Computed values

Compound; Space group; Case; Functional; Remark; ΔE_sub [eV]
CuAlSeTe; I212121, #24; Sb_Se, 1 in 8; LDA; -; 1.75
β-Ge3N4; P63/m; Sc substituting for Ge, 1 in 12; vdW-DF2; doubtful: it includes the strain energy of another functional's geometry; -2.34